Ti5C4O (#71) by BEEF-vdW -> electronic DOS in a window of about ±0.2 eV centered on the Fermi energy 0.275 states/eV per atom
ZnAuPd3 (#15) by DFT (r2SCAN) -> electronic DOS in a window of about ±0.2 eV centered on the Fermi energy 0.424 states/eV per atom
Zr3HfN4 (#123), (110) slab, 6.8 Å thick film by DFT (PBEsol) -> electronic DOS in a window of about ±0.2 eV centered on the Fermi energy 0.340 states/eV per atom
HfSb2 (#140), (101) slab, 6.8 Å thick film by optB88-vdW -> electronic DOS in a window of about ±0.2 eV centered on the Fermi energy 0.548 states/eV per atom
GaCuMn (#194) by BEEF-vdW -> electronic DOS in a window of about ±0.2 eV centered on the Fermi energy 0.629 states/eV per atom, spin polarization near the Fermi level -40.40 %, maximum site-projected spin moment 3.212 Bohr magnetons
Au4BaAs2 (#12) by hybrid DFT (HSE06) -> electronic DOS in a window of about ±0.2 eV centered on the Fermi energy 0.198 states/eV per atom
CrP4 (C2/c) by vdW-DF2 -> electronic DOS in a window of about ±0.2 eV centered on the Fermi energy 0.146 states/eV per atom
Al3RuNb2, thin (10-10)-oriented layer, slab thickness of about 13 Å, indexed in the ordered cell, Al atoms nearest the surface replaced with Si by hybrid DFT (HSE06) -> electronic DOS in a window of about ±0.2 eV centered on the Fermi energy 0.454 states/eV per atom
RhIrW2 (#139) by HSEsol -> electronic DOS in a window of about ±0.2 eV centered on the Fermi energy 0.315 states/eV per atom, Fermi velocity averaged over the Fermi surface 9.557 10⁵ m/s
MnP-type NiGe, (100) slab, 10.6 Å thick film by DFT (r2SCAN) -> electronic DOS in a window of about ±0.2 eV centered on the Fermi energy 0.416 states/eV per atom
CoMn3, thin (0001)-oriented layer, slab thickness of about 8 Å by DFT (r2SCAN) -> electronic DOS in a window of about ±0.2 eV centered on the Fermi energy 1.243 states/eV per atom
Ru3Cr (#194), (0001) slab, 10.6 Å thick film by DFT (r2SCAN) (remark: doubtful) -> electronic DOS in a window of about ±0.2 eV centered on the Fermi energy 1.115 states/eV per atom, spin polarization near the Fermi level 12.37 %, maximum site-projected spin moment 3.209 Bohr magnetons
Mg4CuGa (C2/c), (001) surface, 4.8 Å film by DFT (LDA) -> electronic DOS in a window of about ±0.2 eV centered on the Fermi energy 0.402 states/eV per atom
tetrataenite (NiFe), (110) slab, 3.5 Å thick film by DFT (LDA) -> electronic DOS in a window of about ±0.2 eV centered on the Fermi energy 1.009 states/eV per atom, spin polarization near the Fermi level -62.91 %, maximum site-projected spin moment 2.845 Bohr magnetons
Sn2SiGe2 (#12) by DFT (PBEsol) -> electronic DOS in a window of about ±0.2 eV centered on the Fermi energy 0.505 states/eV per atom
TaMo (C2/m) by r2SCAN+SOC -> electronic DOS in a window of about ±0.2 eV centered on the Fermi energy 0.628 states/eV per atom